When an N vacancy near the interface of Si3N4 on Si(001) (0.3 Å into the amorphous Si3N4 from interface 1, at a site bonded to 3 Si) is calculated with DFT-r2SCAN (remark: one site in one model; one charge is only metastable; a nearby site is lower; a lower state of another sort isn't counted; the carrier is trapped on other atoms nearby; the defect moves or rebonds away from this site; not converged with the cell's size; the same calculation in HSE06 missed its lab check), the +1/0 CTL with respect to the VBM of Si is -0.28 eV. We ran r2SCAN+rVV10 on an α-In2Se3-type In2S3 monolayer (uniform polarization reversal at fixed lattice, starting with the fourfold metal below and sixfold above, s is the path length over all atoms) (remark: not checked against measurements) and found that its energy relative to the start at s = 5.43 Å is 0 meV per 5-atom cell.